α-cristobalite SiO2(101) at a hydroxyl coverage of 4.9 nm⁻² (one OH per silanol Si), reaction O-TiBr3* + H2O → O-TiBr2(OH)* + HBr (co-reactant's ligand exchange; following O-H* + TiBr4 → O-TiBr3* + HBr; the grafted Ti is bonded to one O of the surface), 1.63 nm² surface cell by transition-state theory on RPBE//r2SCAN+rVV10 (remark: r2SCAN+rVV10 missed its lab check on barriers) -> log10(k/s⁻¹) from the adsorbed state at 300 °C 6.4